Computed values

At the Meep, on r2SCAN level, KAg2As2 [I4/mmm] shows a wire-grid extinction ratio at 193 nm of 20.0 dB and a wire-grid transmittance at 193 nm of 27 %.
According to r2SCAN+U, ilmenite-type MnGeO3 [R-3] has a magnetic moment of 0.00 μB per atom.
At the rev-vdW-DF2 level, Rh2In5 [C2/m] shows a density of 9.00 g/cm³, an energy above competing phases of 42 meV/atom and a states at Fermi level of 0.35 per eV per atom.
According to DFT (r2SCAN), Sc4SbS2 [C2/m] has a bulk modulus of 68 GPa.
At the DFT (r2SCAN) level, MnCo5Al4 [R-3m] shows a formation energy of -0.46 eV per atom.
At the TASK level, Ga2SnO4 [Ama2] shows a calculated excess of the least direct gap over the band gap in TASK of 0.04 eV.
According to DFT (r2SCAN), Ce2O2(CN2) [P-3m1] has a shear modulus of 21 GPa and a Young's modulus of 59 GPa.
According to r2SCAN+rVV10, Y2MoRu3 [R-3m] (remark: the magnetic order is undecided) has a magnetic moment of 0.12 μB per atom.
At the DFT (r2SCAN) level, Ti2Si2O7 [C2/m] shows a formation energy of -3.05 eV per atom.
According to hybrid DFT (HSE06), Mg3ZnTe4 [I-42m] (temperature: 300, grain: 20) has a lattice thermal conductivity in its best direction at 300 K by the Boltzmann equation in HSE06 of 12.09 W/(m K), a mean lattice thermal conductivity with one isotope of each element at 300 K by the Boltzmann equation in HSE06 of 12.46 W/(m K), a share of the heat-carrying phonons' scattering that is by four-phonon collisions at 300 K by the Boltzmann equation in HSE06 of 17.5 %, a free path beyond which half of the heat is carried at 300 K by the Boltzmann equation in HSE06 of 243.1 nm, a lattice thermal conductivity along a at 300 K by the Boltzmann equation in HSE06 of 12.09 W/(m K) and a lattice thermal conductivity along b at 300 K by the Boltzmann equation in HSE06 of 12.09 W/(m K).
At the DD-RSH-CAM with spin-orbit coupling level, In4Se3 [Pnnm] shows a calculated band gap of 0.58 eV. In experiments on it, the band gap is 0.65 eV (approximate).
At the DFT (r2SCAN) level, Ti2Te [C2/m] shows a width of the hyperbolic range of photon energy of 0.00 eV, a chroma C* of 3, a lightness L* of 72, a redness a* of 2, a yellowness b* of 2 and a least plasma energy over polarisations of 1.07 eV.